We ran r²SCAN+rVV10 on a loss peak (mostly the O-H stretch of weakly hydrogen-bonded OH bonded to Si) in the infrared difference spectrum (after less before, reacting groups only, field normal to the surface, 20 cm-1 line width) of the step O-HfCl3* + NH3 → O-HfCl2(NH2)* + HCl (earlier: HfCl4 binds at O-H and loses Cl as HCl) on alpha-cristobalite SiO2 (101) surface carrying 4.9 × 10¹⁴ single silanols/cm² (in-plane cell area of 1.6 nm²) (remark: such values missed their lab check in r2SCAN+rVV10; the product may have lower forms) and found that its harmonic frequency ω is 3783 1/cm.

When the band of the antisymmetric deformation of CH3 bonded to N (2 modes per cell) at the reacting site after the step NMe2* → MeN=CH2* + H* (earlier: NMe2 is adsorbed alone) on pristine Mo(110) slab (in-plane cell area of 1.1 nm²) is calculated with rev-vdW-DF2 (remark: such values missed their lab check in r2SCAN+rVV10; the product may have lower forms), the harmonic freq. (intensity-weighted avg.) is 1422 1/cm.